Computed values

Compound, System, Method, Remark, Result
"bare, unpassivated (100) TiN", "Cl atom (bonded to Ti of the surface) of the adsorbed product of the step ZrCl4 → ZrCl3* + Cl*, adsorbed at a surface density of 0.86 × 10¹⁴ per cm²", PBEsol ΔSCF on r²SCAN+rVV10 geometries, not checked against measurements; the product may have lower forms, Cl 2p3/2 binding energy shift relative to Cl bonded to Zr in gas-phase ZrCl4 (work function of the adsorbate-free surface added) -5.08 eV
"bare cubic TaN(100), distorted", "Cl atom (in Cl4MoO; bonded to Mo, and to Ta of the surface; one of 3 alike) of reacted MoOCl4 (split into Cl4Mo (on N and Ta) and O (on Ta)), coverage 0.65 per nm²", PBEsol ΔSCF on r²SCAN+rVV10 geometries, "not checked against measurements; the thin slab distorts; the surface is metastable, as it has a lower form; the slab is probably too thin, so it may be 0.4 eV off; other products may be lower", Cl 2p3/2 binding energy shift relative to Cl bonded to Mo in gas-phase MoOCl4 (work function of the adsorbate-free surface added) -3.09 eV
adsorbate-free Cu(100), "Cl atom (bonded to Mo, and to 2 Cu of the surface) of intact adsorbed MoO2Cl2, adsorbed at a surface density of 0.99 × 10¹⁴ per cm²", r²SCAN ΔSCF on r²SCAN+rVV10 geometries, "not checked against measurements; at best metastable, as a reacted form is lower", "Cl 2p3/2 binding energy shift relative to Cl bonded to Mo in gas-phase MoO2Cl2 (work function of the adsorbate-free surface added) -3.55 eV; Cl 2p3/2 BE shift, initial-state part (adsorbate-free surface WF added, reference: Cl bonded to Mo in gas-phase MoO2Cl2) -0.71 eV; Cl 2p3/2 BE shift due to final-state effects, referenced to Cl bound to Mo in MoO2Cl2 vapor (WF of the adsorbate-free surface added to the BE) -2.84 eV"
clean Si-Co-Si trilayer-terminated CoSi2(111), "Cl atom (bonded to Mo, and to Si of the surface; one of 2 alike) of intact adsorbed MoOCl4, adsorbed at a surface density of 0.91 × 10¹⁴ per cm²", PBEsol ΔSCF on r²SCAN+rVV10 geometries, "not checked against measurements; partly dissociated, with a bond stretched by over 18%; at best metastable, as a reacted form is lower", Cl 2p3/2 binding energy shift relative to Cl bonded to Mo in gas-phase MoOCl4 (work function of the adsorbate-free surface added) -1.82 eV